Calculated properties

Within r2SCAN+rVV10, a short-circuited metal-insulator-metal stack (metal: Pt(111), insulator: wurtzite Al₀.₆₇Sc₀.₃₃N(0001)) (8 cation planes thick, ordered alloy with zigzag chains of the rarer cation, fcc Pt strained to fit the film, abrupt single-domain model, with 1/3 H added for each outermost cation at its top interface, polarized toward the top interface) (remark: not checked against measurements) is found to have an out-of-plane polarisation at the film centre normalised to the bulk value of 101 %.
a tetragonal P4mm BaTiO₃(001) ferroelectric capacitor with Pt(001) electrodes under short-circuit boundary conditions (17 cation planes thick, ending in BaO, at -3% biaxial strain, fcc Pt strained to fit the film, single domain) was studied in r2SCAN+rVV10 (remark: not checked against measurements; an interface reacted), where its out-of-plane polarisation at the film centre normalised to the bulk value equals 104 %.
a shorted capacitor of polar (Pca21) Hf0.5Zr0.5O2 (001) between Mo(110) electrodes (8 cation planes thick, ordered alloy, at -1% biaxial strain, bcc Mo strained to fit the film, abrupt single-domain model, polarization counted from cubic fluorite) was studied in r2SCAN+rVV10 (remark: not checked against measurements), where its out-of-plane polarisation at the film centre normalised to the bulk value equals 102 %.